{"formula": "anti-CdI2-type Ti₂O", "sg": "P-3m1, No. 164", "case": "[1-100] axis strained uniaxially by +1%", "xc": "DFT-PBEsol", "computed bandgap [eV]": 0.0}
{"formula": "TaRh2Al", "sg": "P4/mmm", "xc": "PET-OMAD-S (machine-learned potential)", "volume per atom [A^3/atom]": 14}
{"formula": "ordered Mg₀.₇₅Zn₀.₂₅O", "sg": "Cmmm, No. 65", "case": "under biaxial strain of -1% in the (001) plane", "xc": "DFT-r2SCAN", "E_strain [meV/atom]": 2.486, "half-trace of the in-plane stress tensor (compression negative) [GPa]": -4.068}
{"formula": "PbBiO₂F", "sg": "P2₁/m, No. 11", "case": "[001] axis strained uniaxially by +0.75%", "xc": "DFT-PBEsol", "static relative permittivity": 25}
{"formula": "Mg2Sc2Cu3", "sg": "R-3m", "xc": "PET-MAD-S 1.6 (machine-learned potential)", "remark": "without LO-TO splitting", "highest phonon wavenumber at q = 0 (without LO–TO splitting) [cm^-1]": 311}
{"formula": "Cd₃Mg₂STe₄", "sg": "R3m, No. 160", "xc": "DFT-HSE06", "computed bandgap [eV]": 1.3}
{"formula": "Fe₃PdC", "sg": "Pm-3m, No. 221", "xc": "rSCAN", "magnetic moment [μ_B/atom]": 1.7}
{"formula": "InAl₂GaAs₂Sb₂", "sg": "Pm, No. 6", "case": "under biaxial strain of +0.75% in the (010) plane", "xc": "HISS+SOC", "computed smallest direct gap [eV]": 0.865, "E_strain [meV/atom]": 1.299, "half-trace of the in-plane stress tensor (compression negative) [GPa]": 1.029}
{"formula": "ordered Si₀.₇₅Ge₀.₂₅N", "sg": "Pm, No. 6", "xc": "PET-OMat-S (machine-learned potential)", "formation enthalpy [eV per atom]": -0.7}
{"formula": "Nb₄Ti₃Mo₂", "sg": "P-3m1, No. 164", "xc": "DFT-r2SCAN", "volume per atom [A^3/atom]": 17}
{"formula": "Al₄Ga₂SbAs₅", "sg": "R3, No. 146", "xc": "DFT (LDA)", "volume per atom [A^3/atom]": 23}
{"formula": "MgZrGa₂", "sg": "P4/mmm, No. 123", "xc": "DFT-PBEsol", "remark": "without LO-TO splitting", "highest phonon wavenumber at q = 0 (without LO–TO splitting) [cm^-1]": 305}
{"formula": "MgHgZn2Se4", "sg": "P3m1", "xc": "BEEF-vdW", "elastic stiffness coefficient c13 [GPa]": 28.67, "elastic stiffness coefficient c33 [GPa]": 88.62, "elastic stiffness coefficient c44 [GPa]": 14.87, "Poisson's ratio (Hill)": 0.327, "longitudinal sound speed in the polycrystalline material [km s⁻¹]": 3.647, "polycrystalline transverse sound velocity [km s⁻¹]": 1.850}
{"formula": "Ba₄N₂HI", "sg": "R-3m, No. 166", "xc": "AM05", "elastic stiffness coefficient c33 [GPa]": 61.30, "elastic stiffness coefficient c44 [GPa]": 17.78, "Poisson's ratio (Hill)": 0.274, "longitudinal sound speed in the polycrystalline material [km s⁻¹]": 3.392, "polycrystalline transverse sound velocity [km s⁻¹]": 1.892, "θD^el [K]": 207.7}
{"formula": "PtAg5", "sg": "P2/m", "xc": "EAM (force field)", "highest zone-center phonon frequency of the computed cell [cm^-1]": 195.1}
{"formula": "Pb₂CdSSe₂", "sg": "P-3m1, No. 164", "xc": "DFT-r2SCAN", "density [g/cm^3]": 7.556, "nearest-neighbor distance averaged over all atoms [Å]": 2.924, "unit-cell edge length a [Å]": 4.204, "unit-cell parameter c [Å]": 10.29, "⟨dNN⟩ (Cd site, 6-fold coordination) [Å]": 2.872}